DFT results

| Compound | System | Theory | Remark | Projectile depth d(t = 0.8 fs) [Å] | Projectile depth d(t = 5 fs) [Å] | Projectile depth d(t = 9.2 fs) [Å] | Projectile depth d(t = 13.6 fs) [Å] | Projectile depth d(t = 18.6 fs) [Å] | Projectile depth d(t = 22.2 fs) [Å] |
|---|---|---|---|---|---|---|---|---|---|
| α-quartz SiO2(0001) bearing 9.7 nm⁻² geminal silanols, OH-to-F exchanged at 6.3 nm⁻² | one impact of a neutral 50 eV Ar atom, incident along the normal, aimed at a point 0.1 Å from the highest Si atom, on a line that passes 1.10 Å from F 0.1 Å above the top and 1.50 Å from O 0.4 Å below the top, slab at 0 K, depths below the host's highest atom, negative above it | r2SCAN molecular dynamics | one trajectory, not a mean | -3.20 | -2.55 | -1.90 | -1.26 | -0.63 | -0.30 |